compound  space group  case  method  remark  result
Ti3InO(130)  Cmcm  -  RPBE  -  CO adsorption energy (RPBE) -2.42 eV
Zr3GeN  Cmcm  (130) surface  RPBE  -  CO adsorption energy (RPBE) -2.075 eV
ordered Ni3Sn0.5Si0.5(112)  P4/mmm  -  RPBE  -  CO adsorption energy (RPBE) -1.74 eV
BaAg2(011)  Imma  -  RPBE  relaxed again into space group P6/mmm, with a volume 14% larger than its try's  CO adsorption energy (RPBE) -0.23 eV; RPBE-calculated carbon adsorption energy ΔE_C* 4.48 eV; DFT-RPBE adsorption energy of atomic carbon minus that of CO 4.71 eV